DFT results

Formula	Case	Functional	Remark	Result
Ti adatom on FeB-structured TiSi(010) with mixed Si–Ti termination	ideal bulk-truncated surface	DFT (r2SCAN)	not checked against measurements; its lowest form is Ti on Si's site plus Si adatom; uses lower magnetic states in which it wasn't relaxed; this ideal face wouldn't be stable in equilibrium	effective attempt frequency ν* (Vineyard) for migration across [001] 130 THz; imaginary frequency at the top of the migration barrier across [001], given as a positive number 3.1 THz
Ni adatom on Al-terminated D513 Ni2Al3(0001)	unreconstructed surface, lowest-energy termination	DFT (r2SCAN)	not checked against measurements; this ideal face wouldn't be stable in equilibrium	Vineyard prefactor 16 THz; magnitude of the imaginary frequency at the transition state 2.8 THz
Al vacancy on Al/Ta-terminated D022 Al3Ta(112)	ideal bulk-truncated surface	DFT (r2SCAN)	not checked against measurements; its lowest form is Ta vacancy plus Ta on Al's site	effective attempt frequency ν* (Vineyard) for migration across [11-1] 15 THz; imaginary frequency at the top of the migration barrier across [11-1], given as a positive number 4.0 THz
the Al vacancy on Al-terminated D019 Al3Y(10-11)	ideal cut, lowest-energy termination	DFT (r2SCAN)	not checked against measurements; uses lower magnetic states in which it wasn't relaxed; this ideal face wouldn't be stable in equilibrium	Vineyard prefactor for hopping along [010] 85 THz; imaginary frequency of the transition state for diffusion along [010] (absolute value) 4.2 THz
the Co adatom on Si-terminated fluorite CoSi2(311)	ideal cut, lowest-energy termination	DFT (r2SCAN)	not checked against measurements; its lowest form is Si vacancy plus Si adatom plus Co adatom; the vibrations may not be converged with the k-points; a lower path may exist; the vibrations' electronic state is unsure; this ideal face wouldn't be stable in equilibrium	effective attempt frequency ν* (Vineyard) for migration across [0-11] 130 THz
Si vacancy in the terminating Si layer of C49 TiSi2(010)	unreconstructed surface, lowest-energy termination	DFT (r2SCAN)	not checked against measurements; this ideal face wouldn't be stable in equilibrium	Vineyard prefactor for hopping along [100] 41 THz; imaginary frequency of the transition state for diffusion along [100] (absolute value) 3.6 THz
Al adatom on fcc Al(210)	ideal bulk-truncated surface	DFT (r2SCAN)	not checked against measurements; this ideal face wouldn't be stable in equilibrium	effective attempt frequency ν* (Vineyard) for migration across [001] 11 THz; imaginary frequency at the top of the migration barrier across [001], given as a positive number 2.2 THz
Si adatom on the MnP-type RhSi(001) surface with Si termination	unreconstructed surface, lowest-energy termination	DFT (r2SCAN)	not checked against measurements; its lowest form is Si vacancy plus 2 × Si adatom; a lower path may exist; a lower form of the defect may exist; this ideal face wouldn't be stable in equilibrium	effective attempt frequency ν* (Vineyard) for migration across [010] 2.2 THz; imaginary frequency at the top of the migration barrier across [010], given as a positive number 2.0 THz
the Al vacancy on Al-terminated D022 Al3Hf(101)	ideal cut, lowest-energy termination	DFT (r2SCAN)	not checked against measurements	Vineyard prefactor for hopping along [010] 11 THz; imaginary frequency of the transition state for diffusion along [010] (absolute value) 2.4 THz
Cu adatom on fcc Cu(311)	ideal bulk-truncated surface	DFT (r2SCAN)	not checked against measurements	Vineyard prefactor for hopping along [0-11] 6.3 THz; imaginary frequency of the transition state for diffusion along [0-11] (absolute value) 1.1 THz
Lu adatom on the Lu/Si-terminated (001) surface of CrB-type LuSi	ideal bulk-truncated surface	DFT (r2SCAN)	not checked against measurements; uses lower magnetic states in which it wasn't relaxed; this ideal face wouldn't be stable in equilibrium	Vineyard prefactor for hopping along [100] 11 THz; imaginary frequency of the transition state for diffusion along [100] (absolute value) 0.1 THz
surface Al vacancy on Al-terminated RhAl(210) (CsCl structure)	unreconstructed surface, lowest-energy termination	DFT (r2SCAN)	not checked against measurements	Vineyard prefactor for hopping along [001] 15 THz; imaginary frequency of the transition state for diffusion along [001] (absolute value) 3.8 THz